Formula & System & Theory & Remark & Result \\
\hline
aqueous Si–H oxidation of Si(OH)F$_{2}$-H with HO$_{2}$⁻ as the oxidizing agent & 3 more waters included explicitly, 1 mol dm⁻³ etchant, oxidation proceeds stepwise & ωB97M-V/C-PCM//B3LYP-D4 & this method missed its lab check & Gibbs energy change ΔG for forming the prereaction complex from the separated reactants at 25 °C -35.7 kJ/mol; Gibbs free energy of the intermediate (adduct) relative to the separated reactants at 25 °C -52.5 kJ/mol; free energy of the product complex with respect to the isolated reactants at 25 °C -498.3 kJ/mol \\
single Ru atom adsorbed on the Cu(100) surface at 1/4 ML Cl coverage & - & DFT-PBEsol & the same calculation in r2SCAN+rVV10 missed its lab check on metal adatoms; the added element's arrangement is assumed & energy change on adsorbing an isolated atom on the surface (negative if bound) -4.920 eV \\
alpha-cristobalite SiO$_{2}$ (101) surface carrying 4.9 × 10¹⁴ NH$_{2}$/cm² & band of the skeletal bend at N bonded to two C and Hf (mixed with the skeletal bend at Hf bonded to five N; the higher in wavenumber of 2 such; 2 modes per cell) at the reacting site after the step N-H* + Hf(NEtMe)4 → N-Hf(NEtMe)3* + HNEtMe, 1.6 nm² per periodic cell & rev-vdW-DF2 & not checked against measurements; one of several forms of this termination; the product may have lower forms & integrated IR absorption intensity per cell, polarised along the surface normal 12 km/mol \\
monoclinic Ga$_{2}$O$_{3}$ & Si-C pair (Si$_{\mathrm{Ga}}$–C$_{\mathrm{O}}$), most stable geometry for each charge state & DFT-HSE06 & not checked against measurements & Ω$_{rel}$ at q = 0 -0.1 Å³ \\
gas-phase dissociative electron attachment e⁻ + AlMe(NH2)2 → AlMe(NH2) + NH2⁻ & - & ωB97M-V//ωB97X-D3(BJ) & not checked against measurements & 0 K thermochemical threshold energy 4.04 eV \\
O vacancy near the interface of an amorphous HfO$_{2}$ layer on a MoS$_{2}$ monolayer & layer: amorphous HfO$_{2}$, distance from interface 1: 5.2 Å, bonded atoms: 4 Hf & HSE06+D3(BJ) & one site in one model; one charge is only metastable; this method missed its lab check & defect level (+1/0) above the valence band edge of monolayer MoS$_{2}$ 2.58 eV; transition level below conduction band of monolayer MoS2 (+1/0) -0.46 eV; +1/0 CTL referenced to the VBM of amorphous HfO$_{2}$ 3.44 eV; E$_{c}$ − E(+1/0), amorphous HfO$_{2}$ 2.11 eV \\
hydroxylated monoclinic HfO2(-111), with 2.3 terminal OH, 2.3 bridging OH and 2.3 H2O per nm² & etch step *Hf + *OH + HCl(g) → *Hf-Cl + H2O(g) (HCl turning OH into H2O), 1.31 nm² cell & RPBE//r²SCAN+rVV10 & not checked against measurements; no saddle was found & effective activation energy E$_{a}$,eff (largest uphill climb from any state to a later one, desorption included) 0.36 eV \\
near-interface Si dangling bond (three Si–C back bonds) in SiO$_{2}$/4H-SiC(1$\bar{1}$00) after H addition & interface 2, 0.4 Å inside the 4H-SiC & HISS & one site in one model; shallow levels aren't counted; a lower structure may be missing; the defect moves or rebonds away from this site & thermodynamically stable charge state with E$_{F}$ at the 4H-SiC valence band maximum 1 e; q at E$_{F}$ = E$_{CBM}$ (4H-SiC) 0.00 e \\